Calculated properties

Au3Ga (R3, No. 146) by DFT-PBEsol -> enthalpy of formation -0.11 eV atom⁻¹
SbGaF6 (R-3, No. 148) by hybrid DFT (HSE06) (remark: doubtful: it includes the strain energy of another functional's geometry) -> enthalpy of formation -2.51 eV atom⁻¹
TiNi2Zn (P4/mmm, No. 123) by rVV10 -> enthalpy of formation -0.35 eV atom⁻¹
NaBH4 (Cmcm) by PET-MAD-S 1.6 (machine-learned potential) -> enthalpy of formation -0.33 eV atom⁻¹ [measured: NaBH4 (I, Fm-3m): formation enthalpy -183.3 kJ/mol]
NbPt2SSe5 (P3m1, No. 156) by hybrid DFT (HSE06) (remark: doubtful: it includes the strain energy of another functional's geometry) -> enthalpy of formation -0.61 eV atom⁻¹
PtAgB2F8 (P-3m1) by DFT (r2SCAN) -> enthalpy of formation -2.10 eV atom⁻¹
Sc3Ir2Ag3 (P-62m) by hybrid DFT (HSE06) -> enthalpy of formation -0.61 eV atom⁻¹
MnFe5Pd2 (I4/mmm, No. 139) by PET-OMat-S (machine-learned potential) -> enthalpy of formation 0.09 eV atom⁻¹
InGaAl8As4Bi6 (Pm, No. 6) by PET-MAD-S 1.6 (machine-learned potential) -> enthalpy of formation -0.17 eV atom⁻¹
AgCuHgZrS4 (I-4, No. 82) by PET-OMAD-S (machine-learned potential) -> enthalpy of formation -0.62 eV atom⁻¹
AgCo7 (P-6m2, No. 187) by BEEF-vdW (remark: doubtful: it includes the strain energy of another functional's geometry) -> enthalpy of formation 0.21 eV atom⁻¹
Nd2Cu2Cd (Immm, No. 71) by DFT (r2SCAN) (remark: doubtful: it includes the strain energy of another functional's geometry) -> enthalpy of formation -0.22 eV atom⁻¹